According to HSE06+BSE, CdBa2B2O6 in R-3m, rhombohedral has a refractive index n at 589 nm with electron-hole interaction of 1.933.
At the HSE06+BSE level, andalusite (Al2SiO5) (+5.4% shear strain between [100] and [001]) shows a refractive index n at 589 nm with electron-hole interaction of 1.680. As measured, unstrained Al2SiO5 (andalusite, Pnnm) has a refractive index of 1.639.
At the HSE06+BSE level, orthorhombic-I HfO2 (+1% uniaxial strain along [100]) shows a refractive index n at 589 nm with electron-hole interaction of 2.226. Measurements on unstrained HfO2 (phase not stated) find a refractive index of 1.95 (infrared).
At the HSE06+BSE level, AlYO3 in Pnma, orthorhombic shows a refractive index n at 589 nm with electron-hole interaction of 2.033. As measured, it has a refractive index of 1.938 (at 589 nm).
According to HSE06+BSE, ilmenite-type ZnSiO3 in R-3, rhombohedral has a refractive index n at 589 nm with electron-hole interaction of 1.930. Experiment gives ZnSiO3 (amorphous) a refractive index of 1.65 (at 589 nm).
At the HSE06+BSE level, SrMg2O3 in Immm shows a refractive index n at 589 nm with electron-hole interaction of 1.946.
According to HSE06+BSE, spinel Al2CdO4 (at 4 GPa) has a refractive index n at 589 nm with electron-hole interaction of 1.883.
According to HSE06+BSE, wadsleyite (Mg2SiO4) in Imma has a refractive index n at 589 nm with electron-hole interaction of 1.736. Measurements on it find a refractive index of 1.702 (beta, mean index of birefringent phase).